Calculations on the (11-20) surface of hexagonal LaPdP (lanthanum palladium phosphide) (space group No. 194) (6.3 Å slab) with HISS yield a computed band gap of 0.5 eV.

Calculations on the (10-10) surface of trigonal Pd-Ni-Au-Sn compound PdNi2Au3Sn6 (space group No. 164) (3.6 Å slab) with HSEsol yield a computed band gap of 0.0 eV.

Calculations on the (110) surface of tetragonal Ti-Fe compound Ti2Fe (space group No. 139) (12.5 Å slab) with DFT (PBEsol) yield a computed band gap of 0.0 eV.

With vdW-DF2, we obtain for the (110) surface of monoclinic CuSnBiTe3 (copper tin bismuth telluride) (space group No. 11) (7.7 Å slab) a computed band gap of 0.6 eV.

Calculations on the (11-20) surface of hexagonal Ba-Cu-Bi compound BaCuBi (space group No. 187) (9.3 Å slab) with DFT (PBEsol) yield a computed band gap of 0.3 eV.

Calculations on the (110) surface of cubic Ba-Sr-Mg-In compound BaSrMgIn (space group No. 216) (5.8 Å slab) with HSE06 hybrid DFT yield a computed band gap of 0.0 eV.

With HSE06 hybrid DFT, we obtain for the (001) surface of triclinic Pd-Cu-In compound Pd7Cu4In (space group No. 2) (19.8 Å slab) a computed band gap of 0.0 eV.

With vdW-DF3-opt2, we obtain for a (110) slab of Ca-La-Au compound CaLa4Au5 (≈10-Å-thick layer, film plane {110} in the underlying cubic frame) a computed band gap of 0.0 eV.

With r2SCAN meta-GGA, we obtain for the (110) surface of tetragonal Mo-Cu compound MoCu5 (space group No. 123) (3.6 Å slab) a computed band gap of 0.0 eV.

With HSE12, we obtain for the (110) surface of tetragonal La-Ag-In compound La5AgIn4 (space group No. 123) (10.4 Å slab) a computed band gap of 0.0 eV.

With optB88-vdW, we obtain for the (010) surface of Sr2CaGa2Ge2 (space group Immm) (4.6 Å film) a computed band gap of 0.0 eV.

Calculations on TeP2O6Cl2 (space group P-3) with HSE06+D3 yield a computed band gap of 4.9 eV.

Calculations on cubic Rh-Co-Al compound Rh2CoAl (space group No. 225) with HSE06 hybrid DFT yield a computed band gap of 0.0 eV.

Calculations on a (001) slab of Mo-Co-Ni compound MoCoNi2 (approximately 8 Å in thickness, {0001}-oriented in the parent hexagonal frame, platinum in place of the outermost cobalt) with r2SCAN meta-GGA yield a computed band gap of 0.0 eV.

With HSE06 hybrid DFT, we obtain for the (0001) surface of Y2Pd6B (space group R-3m) (4.6 Å film) a computed band gap of 0.0 eV.

With PBEsol+SOC, we obtain for monoclinic Ce2Br5 (cerium bromide) (space group No. 11) a computed band gap of 0.0 eV.